Simulation summary

We ran PBEsol on a neutral arsenic monovacancy (site 3 of 5) in Al6GaP2As5 (R3m) (42 atoms/cell) (remark: doubtful: the moment doesn't fit the electron count, so bands are partly filled on this k-mesh) and found that its total spin magnetic moment of the cell is 0.625 Bohr magnetons and its maximum site-projected spin moment is 0.051 Bohr magnetons.
When Ba2FeNbO6 (Fm-3m) is calculated with r²SCAN+rVV10 (remark: not the ground state), the maximum site-projected spin moment is 4.076 Bohr magnetons.
We ran MS1 on AuAg3S2(010) surface (Ibam) (film 12.7 angstroms in thickness) (remark: doubtful: it includes the strain energy of another functional's geometry) and found that its surface energy σ is 0.1 J m-2.
When Zn3Pt2Pd2Sc2 (Cm) is calculated with PET-OMat-S (machine-learned potential), the formation energy from the elements is -0.8 eV/atom.
We ran AM05 on the (0001) surface of YF3 (P-3c1) (6.9 Å film) and found that its valence band maximum below the vacuum level is 8.5 eV.
When the (10-11) surface of Fe3Ge2 (R-3m) (12.5 Å film) is calculated with r2SCAN, the DOS near EF (about ±0.2 eV) is 0.520 states/eV per atom, the degree of spin polarisation around EF is -15.71 % and the maximum site-projected spin moment is 2.886 Bohr magnetons.
We ran HISS on the (110) surface of MnCoO4 (Imma) (8.0 Å film) and found that its calculated Eg is 2.3 eV.
We ran GAM on Sn substituting for Hf in HfZr3N2 (Cmmm) (1 in 4) and found that its DOS near EF (about ±0.4 eV) is 0.476 states/eV per atom.